Simulation summary

formula & symmetry & case & method & remark & result \\
\hline
Y-substituted, oxygen-deficient TiO₂ (α-PbO₂ type, 2 Ti replaced and 1 O removed per 8 f.u.) & - & most stable configuration found, fully relaxed cell, P1 symmetry & r²SCAN+rVV10 & not checked against measurements; the α-PbO2-type cell is probably only metastable; the α-PbO2-type cell is partly reconstructed; the α-PbO2-type cell's phonons weren't tested & mean bond length of Ti 1.918 Å; effective coordination number of Ti 5.1; mean bond length of Y 2.302 Å; effective coordination number of Y 6.8 \\
non-crystalline In–Ga–Zn oxide with [In]:[Ga]:[Zn] = 2:2:1 & - & O atom (bonded to 1 In, 1 Ga and 1 Zn; 3.48 Å from the defect) at interstitial H (charge +1; as a hydroxyl; nearest metals Zn at 2.5 Å, Zn at 2.6 Å, Ga at 2.7 Å, In at 2.7 Å and In at 2.9 Å) & r²SCAN & not checked against measurements; a learned potential made the glass; without the cell's charged background, about 0.2 eV higher per unit of positive charge; with the core hole its sign may differ & initial-state O 1s binding-energy shift (relative to its element's mean in the defect-free film) -0.62 eV; initial-state O 1s binding-energy shift (relative to the same atom without the defect) 0.09 eV \\
ordered Sc₀.₁₂₅Al₀.₈₇₅N & #8 & Sn dopant on an Al site, ordered compound, not a random alloy, Wyckoff site 2a, 4 × N at d_avg = 1.91 Å, Δμ_i = 0 for every element i (relative to the pure element) & rev-vdW-DF2 with HSE06 band edges & not checked against measurements & formation energy with Fermi level in mid gap 3.88 eV; most stable charge with Fermi level in mid gap 1 e \\
β-Si₃N₄(0001) with surface group densities of 6.0 nm⁻² for OH and 6.0 nm⁻² for NH & - & etch step (*N)2(*NH)SiF + HCl(g) → (*N)2SiClF···*NH2 (HCl adding across the Si-N back bond (to *NH)), 1.50 nm² surface cell & rev-vdW-DF2//r²SCAN+rVV10 & r2SCAN+rVV10 missed its lab check on barriers; the surface is metastable, as it has a lower form & activation barrier (from the adsorbed state) 1.02 eV; transition-state energy (relative to the separated reactants) 0.79 eV; reverse barrier (from an intermediate) 0.26 eV; overall barrier (largest rise from any state to a later one) 1.02 eV \\
non-crystalline In–Ga–Zn oxide with [In]:[Ga]:[Zn] = 1:1:2 & - & Zn atom (bonded to 4 O; 3.02 Å from the defect) at an O vacancy (charge 0; the missing O was bonded to 2 In and 2 Zn; nearest metals Zn at 1.7 Å, In at 2.2 Å, In at 2.6 Å, Zn at 3.0 Å and Ga at 3.1 Å) & HSE06 on r²SCAN geometries & such values missed their lab check; a learned potential made the glass & quadrupole coupling C_Q of ⁶⁷Zn 24.4 MHz \\
isolated Na⁰–W⁰ atom pair & - & b = 0 trajectory on the lowest electronic state found, as a function of relative translational energy & scalar-relativistic ωB97M-V & not checked against measurements; lacks spin-orbit coupling, which matters here & distance of closest approach (at 1 eV) 2.049 Å; distance of closest approach (at 3 eV) 1.861 Å; distance of closest approach (at 10 eV) 1.567 Å; distance of closest approach (at 30 eV) 1.283 Å; distance of closest approach (at 100 eV) 0.988 Å \\
gas-phase dissociative electron attachment e⁻ + dmae → (CH3)2NCH2CHO + H⁻ & - & parent molecule: 2-dimethylaminoethoxyl radical & r²SCAN-D4//ωB97X-D3(BJ) & not checked against measurements & thermochemical threshold energy at 0 K 0.44 eV \\
silicon & - & Y at a substitutional site, net spin moment: 1 μB for charge 0, 0 μB for charge -1 & HISS & such values missed their lab check & vertical emission energy if radiative (electron capture at charge 0) 0.56 eV; vertical photoionization energy (electron release from charge -1) 0.80 eV; vertical emission energy if radiative (hole capture at charge -1) 0.62 eV; vertical photoionization energy (hole release from charge 0) 0.86 eV \\
SiH2I adsorbed on Si-terminated tetragonal MoSi2(112) & - & - & rev-vdW-DF2 & - & net Bader charge on the adsorbate -0.09 e; work function change on adsorption (one adsorbate per 1.24 nm²) 0.13 eV; highest harmonic wavenumber of the adsorbate 2142 cm-1 \\
molybdenum disulphide & - & struck S lattice atom, 2H polytype, coordinated by 3 Mo, 150-atom supercell, T = 0 K, r2SCAN+rVV10 lattice parameters, recoil direction about 3° from [000-1] and 128° from the direction to a bonded neighbor, impact parameter 0.2 Å with the Mo atom 4.7 Å ahead, single trajectory at a recoil energy of 8.29 eV & r²SCAN molecular dynamics & - & distance of the struck atom from its site (at 4.52 fs) 0.32 Å; distance of the struck atom from its site (at 6.17 fs) 0.43 Å; distance of the struck atom from its site (at 7.87 fs) 0.54 Å; distance of the struck atom from its site (at 11.47 fs) 0.76 Å; distance of the struck atom from its site (at 17.52 fs) 1.09 Å; distance of the struck atom from its site (at 27.79 fs) 1.52 Å \\
reaction IrF* → Ir* + F* on Ir(211) precovered with 7.3 CO per nm² & - & surface cell area 1.09 nm² & r²SCAN+rVV10//rev-vdW-DF2 & the same calculation in rev-vdW-DF2 missed its lab check on clean surfaces' barriers; the layer rearranges into a lower form than its reference; the layer has a lower arrangement that the search missed & reverse activation barrier from the separately adsorbed products 0.19 eV \\
silicon carbide & #186 & phosphorus occupying the carbon site at a triple Shockley fault with (5,3) stacking on the (0001) plane, 4H, Zhdanov sequence running toward the Si face, q = +1, with respect to the same defect at the bulk cubic site on the polar fault's low-energy side & r²SCAN (VASP) & not checked against measurements; uncertain by about 0.01 eV from the potential step across the fault & site energy (0.9 Å from the fault's middle towards the cation face, in cubic stacking) 0.224 eV; site energy (1.6 Å from the fault's middle towards the anion face, in cubic stacking) 0.165 eV; site energy (3.5 Å from the fault's middle towards the cation face, in hexagonal stacking) 0.207 eV; site energy (4.1 Å from the fault's middle towards the anion face, in cubic stacking) 0.101 eV; site energy (14.2 Å from the fault's middle towards the anion face, in hexagonal stacking) 0.012 eV \\
reactant-side complex (gas-phase ligand exchange, TiBr₄ + SiH₃N(CH₃)₂ → Ti(N(CH₃)₂)Br₃ + SiH₃Br) & - & spin-zero state & PW6B95-D3(BJ)//ωB97X-D3(BJ) & not checked against measurements & enthalpy at 298 K relative to the separated reactants -40.9 kJ/mol \\
SiOCH model surface of methylated a-SiO₂ (2.8 Si-CH₃/nm², 1.4 OH/nm²) & - & reaction O-H* + Ru(EtCp)(dmpd) → O-Ru(EtCp)* + Hdmpd (Ru(EtCp)(dmpd) = (2,4-dimethylpentadienyl)(ethylcyclopentadienyl)ruthenium) at a full inhibitor layer of butylphosphonic acid (bound by BuPO3H2 + OH* → PC4H10O3* + H2O; 0.7 per nm²), 1.45 nm² supercell & r²SCAN+rVV10 & one patch of a glass that a learned potential made; the slab may have a lower form & reacting H-C distance at the transition state 1.42 Å; reacting Ru-O distance at the transition state 2.16 Å; reacting O-H distance at the transition state 1.19 Å; reacting Ru-C distance at the transition state (shortest of 5) 2.15 Å; reacting Ru-C distance at the transition state (longest of 5) 3.48 Å \\
the reaction Ru(dmbd)(CO)3* → Ru(CH3C(CH)C(CH2)CH3)(CO)3* + H* on Ru(10-15) & - & dmbd: 2,3-dimethylbutadiene & r²SCAN+rVV10//rev-vdW-DF2 & this method puts whole depositions too far uphill & reaction energy (each species adsorbed separately) -1.54 eV \\
InAs & F-43m & Ti on In's site at the intrinsic stacking fault on (111), charge +1, relative to its site in the bulk on the polar fault's lower-energy side & r²SCAN (VASP) & not checked against measurements; uncertain by about 0.005 eV from the potential step across the fault & site energy (0.4 Å from the fault's middle towards the cation face, in hexagonal stacking) -0.051 eV; site energy (3.1 Å from the fault's middle towards the anion face, in hexagonal stacking) -0.031 eV; site energy (4.0 Å from the fault's middle towards the cation face, in cubic stacking) -0.011 eV; site energy (11.1 Å from the fault's middle towards the cation face, in cubic stacking) 0.001 eV \\
MoCl₄ on NH-precovered Mo(110) (10.7 NH/nm²) & - & surface cell area 1.12 nm² & r²SCAN+rVV10//rev-vdW-DF2 & the same calculation in rev-vdW-DF2 missed its lab check on clean surfaces; the layer rearranges into a higher form than its reference, and a lower one may exist; an adsorbed state may be short-lived; it may split as it lands & change in adsorption energy from the clean surface (positive if weaker) 3.42 eV \\
SnFI₃⁻(g) → SnFI₂⁻(g) + I(g) & - & - & ωB97M-V//ωB97X-D3(BJ) & not checked against measurements & dissociation energy at 0 K 1.03 eV \\
the reaction SiH2Cl2* → SiH2Cl* + Cl* on Cu(111) & - & - & harmonic transition-state theory on RPBE//rev-vdW-DF2 & the reactant is unbound in this method, so this means little & log10 of the forward rate constant in s⁻¹ (200 °C) 7.1; log10 of the forward rate constant in s⁻¹ (300 °C) 8.1; log10 of the forward rate constant in s⁻¹ (400 °C) 8.8 \\
amorphous indium gallium oxide with an atomic In:Ga ratio of 1:2 & - & O atom (bonded to 2 In and 1 Ga; 3.95 Å from the defect) at interstitial H (charge -1; as a hydroxyl; nearest metals Ga at 2.5 Å, In at 2.6 Å, Ga at 2.6 Å, In at 2.8 Å and Ga at 2.9 Å) & HSE06 on r²SCAN geometries & such values missed their lab check; a learned potential made the glass; metals trap two of the electrons, and in HSE06 such forms are almost never as stable as charge +1; includes a lasting rearrangement of the glass & quadrupole coupling C_Q of ¹⁷O 2.69 MHz \\
layered hexagonal (held flat) Al0.67Sc0.33N with B on 8.33% of the cation sites & - & clamped to the wurtzite phase's (0001) plane at -1% biaxial strain, one quasi-random Al28Sc16B4N48 cell & PBEsol & not checked against measurements & energy relative to the wurtzite film 192.7 meV per formula unit \\
gaseous GeMe2(OMe)2⁺ & - & doublet, cation of: dimethoxydimethylgermane & ωB97X-D3(BJ) & - & Ge-C distance (center to ligand) 1.915 Å; shortest Ge-O distance (center to ligand) 1.739 Å; longest Ge-O distance (center to ligand) 2.016 Å; C-Ge-C angle 125 degrees; smallest C-Ge-O angle 98 degrees; largest C-Ge-O angle 117 degrees \\
gallium nitride & - & native N interstitial, charge +2, C1 but nearly Cs symmetry, local vibrational mode: the highest of 3, mainly a stretch of N-N & PBEsol at r²SCAN's lattice & - & harmonic wavenumber 1729 cm-1 \\
gaseous Ge(OEt)3 & - & name: triethoxogermanium & binary-encounter-Bethe (BEB) theory on Hartree-Fock orbitals with an ωB97M-V threshold & not checked against measurements & total electron-impact ionization cross section at 10 eV 0.186 Å²; total electron-impact ionization cross section at 12 eV 0.395 Å²; total electron-impact ionization cross section at 15 eV 1.90 Å²; total electron-impact ionization cross section at 20 eV 6.46 Å²; total electron-impact ionization cross section at 30 eV 14.0 Å²; total electron-impact ionization cross section at 50 eV 20.9 Å² \\